Calculated properties

formula; method; remark; binding energy (at its deepest site, against the free atom, positive if bound) [eV]; energy relative to the free atom (at the transition state for passing through) [eV]; energy relative to an adatom on the pristine sheet (at its deepest site) [eV]; energy relative to an adatom on the pristine sheet (at the transition state for passing through) [eV]
one Cu atom on suspended single-layer h-BN with a 21.8° tilt GB made of 5-7 rings, B-B bonded; HSE06+rVV10 on r2SCAN+rVV10 geometries; the same calculation in r2SCAN+rVV10 missed its lab check; 0.80; 2.89; -0.54; 3.15